## Sr2Mg2SiGe [P4mm]
r2SCAN+D3(BJ)-ATM results
density of states within about 0.4 eV of the Fermi level: 0.081 states/eV per atom

## MgHf2C(11-20) slab [R3m], slab thickness = 6.5 Å
HISS results
remark: doubtful: it includes the strain energy of another functional's geometry
surface energy: 2.15 J/m2